With GW (G0W0 from r2SCAN), we obtain for LiCu2TaSeS3 (Cm) a calculated bandgap energy of 2.92 eV.